Simulation summary

formula, symmetry, system, theory, remark, result, experiment
Cd₂HgSSe₂(112̄0) surface, P3m1, 10.6 Å thick, hybrid DFT (HSE06), -, ionization energy 6.11 eV, -
Sr-Mg-Sn compound SrMgSn, Pnma, "(100) surface plane, 4.0 Å thick", SCAN+rVV10, -, theoretical band gap 0.00 eV, -
cesium telluride Cs₂Te₃, Immm, "(100) surface plane, 8.8 Å thick", LAK, -, theoretical band gap 0.85 eV, -
BaLaNO, R3m, -, TM, -, hole mass (harmonic mean over directions) 1.185 m_e, -
BiSb3Se2Te4, Pm, -, r2SCAN0, -, theoretical band gap 1.00 eV, -
BaTi4S8, R-3m, "neutral O interstitial, 26-atom cell", DFT (r2SCAN), -, largest shift of a host atom 0.205 Å, -
Zr-Nb-Ga compound ZrNbGa, I4/mmm, -, DFT (PBEsol), -, density of states within about 0.2 eV of the Fermi level 0.812 states/eV per atom, -
Ti-Pd compound Ti₅Pd, Cmmm, "(100) surface plane, 4.4 Å thick", DFT (r2SCAN), -, mean distance to the nearest neighbour 2.620 Å; distance between the film's outermost nuclei 2.416 Å; shortest distance between two atoms 2.529 Å, -
niobium selenide Nb₃Se₄, P6₃/m, "(0001) surface plane, 3.4 Å thick", DFT (r2SCAN), -, density of states within about 0.2 eV of the Fermi level 0.818 states/eV per atom, -
silver indium gallium telluride Ag₂InGaTe₄, I4̄2m, "(100) surface plane, 15.7 Å thick", DFT (PBEsol), -, electron affinity 4.09 eV, -
Ti-Nb-Ga compound TiNb₃Ga₂, -, "thin film exposing the (010) face, roughly 13 angstroms thick, using the ordered phase's crystallographic axes", DFT (r2SCAN), -, work function 4.34 eV, -
Au-Ga-Al compound Au₃GaAl₂, P2₁/m, -, DFT (r2SCAN), -, lattice constant a 6.273 Å; lattice constant b 3.469 Å; lattice constant c 9.683 Å, -
NaBa₂O₆At, Fm3̄m, -, DFT (PBEsol), -, lattice constant a 8.458 Å; density 6.626 g/cm³; mean distance to the nearest neighbour 2.212 Å; mean distance from Ba to its 12 nearest neighbours 2.993 Å, -
Fr2TaCl6, Fm-3m, -, DFT (r2SCAN), -, formation energy -1.91 eV/atom, -
Sn₂SiGeO₆, C2/m, -, MACE-MPA-0+D3(BJ) (machine-learned potential), -, highest zone-centre vibration of the computed cell 694.5 cm⁻¹, -
BaIr, P63/mmc, "(11-20) surface, 10.9 Å film", DFT (PBEsol), -, density of states within about 0.2 eV of the Fermi level 1.196 states/eV per atom, -
Sc4RhInGa2, R-3m, -, DFT (PBEsol), -, elastic constant C33 179.4 GPa; elastic constant C44 29.54 GPa; Poisson's ratio (Hill average) 0.337; longitudinal speed of sound in a polycrystal 4.816 km/s; transverse speed of sound in a polycrystal 2.388 km/s; elastic Debye temperature 301.2 K, -
rubidium potassium magnesium chloride RbKMgCl₄, I4mm, "bismuth substituting for magnesium, site fraction 1/5", hybrid DFT (HSE06), -, theoretical widest gap near the Fermi level 2.592 eV; theoretical gap between filled and empty levels 1.828 eV; net spin moment of the cell 1 μB; largest spin moment on one atom 0.384 μB, -
Sc-Fe-Bi compound Sc₄FeBi, C2/c, -, hybrid DFT (HSE06), doubtful: it includes the strain energy of another functional's geometry, formation energy -0.21 eV/atom, -
Li2Ba2SbBi, P-6m2, "(11-20) surface, 7.4 Å film", DFT (PBEsol), -, surface energy 0.72 J/m2, -
magnesium mercury telluride MgHgTe₂, Pmn2₁, -, DD-RSH-CAM, -, theoretical widest gap near the Fermi level 1.540 eV; theoretical gap between filled and empty levels 1.540 eV, -
ScNbSi, I4/mmm, "neutral Si vacancy, 30-atom cell", hybrid DFT (HSE06), -, density of states within about 0.4 eV of the Fermi level 0.704 states/eV per atom, -
Pd8As2P, P-1, "neutral Pd vacancy (11-fold site), 33-atom cell, from the pure elements", DFT (r2SCAN), -, formation energy 0.41 eV, -
CdHgSSe, P3m1, "iodine substituting for sulfur (next to 4 Cd), site fraction 1/9", hybrid DFT (HSE06), doubtful: it includes the strain energy of another functional's geometry, substitution energy 1.00 eV, -
SnGe₄Te₅(010) surface, Cm, 6.3 Å thick, rev-vdW-DF2, -, ionization energy 4.68 eV, -
sodium actinium lead sulfide NaAcPb₂S₄, I4/mmm, -, DFT (PBEsol), -, mean electron effective mass 0.16 m_e, -
Ir-Ni-Cu compound IrNiCu₄, P4/mmm, "(101) surface plane, 10.1 Å thick", hybrid DFT (HSE06), -, work function 4.57 eV, -
Mg₃Cd₃Se₄Te₂, P1, "neutral cadmium vacancy defect (site 2 of 3), 24-site supercell, all Δμ = 0 relative to the elemental phases", PET-OMat-S (machine-learned potential), -, formation energy 3.28 eV, -
Ge₂Sn₃SiC₆, P1, -, DFT (PBEsol), -, volume 13.8 Å³/atom, -
zirconium germanide Zr₅Ge₃, P6₃/mcm, "antimony substituting for germanium, site fraction 1/12", optB88-vdW, doubtful: it includes the strain energy of another functional's geometry, substitution energy 0.47 eV, -
Si, P2₁/m, -, hybrid DFT (HSE06), -, theoretical smallest direct gap 0.776 eV, "Si (phase not stated): smallest direct gap = 3.4 eV (4.2 K, at Γ point)"
lanthanum copper oxide La₂Cu₂O₅, Pbam, "(010) surface plane, 20.8 Å thick", r2SCAN+D3(BJ), -, theoretical band gap 0.00 eV, -